## bare (111) face of copper, HfCl4 adsorbed on a full inhibitor layer of butylphosphonic acid (bound by BuPO3H2 → PC4H10O3* + ½ H2; 5.4 per nm²), less one molecule per cell,, 1.48 nm² surface unit cell
r2SCAN+rVV10 results
remark: the adsorbed precursor has a lower state, perhaps behind a barrier; the reference layer relaxed to a lower form
shortest distance from the molecule's Hf to an inhibitor's H: 3.20 Å
height of the precursor's Hf above the undisturbed layer's top heavy atom: 2.9 Å
net Bader charge of the adsorbed molecule: 0.01 e